Calculated properties

Task: estimate the DFT (r2SCAN) result for W4TiC5 (P-6m2).
Answer: spin polarisation near the Fermi level 29.88 %

Q: What does DFT (LDA) give for HfZr₂Se₃S₃ (P1) (remark: doubtful: it includes the strain energy of another functional's geometry)?
A: The formation energy is -1.51 eV per atom.

Q: What does DFT (r2SCAN) give for La₄Sc₄SeS (C2/m)?
A: The density is 5.008 g/cm³, the mean distance to the nearest neighbour is 2.808 Å, the lattice constant a is 11.37 Å, the lattice constant b is 5.476 Å, the lattice constant c is 9.372 Å and the β of the conventional cell is 105.8 °.

Q: What does DFT (r2SCAN) give for rock-salt MgSe ((110)-plane biaxial strain: +4.5%, cell clamped out of plane)?
A: The energy relative to the unstrained cell is 38.14 meV/atom and the mean in-plane stress, positive in tension is 6.085 GPa.